Calculated properties

formula; space group; theory; formation enthalpy [eV per atom]
Pt₂ZrHfSe₈; #12; optB88-vdW; -0.83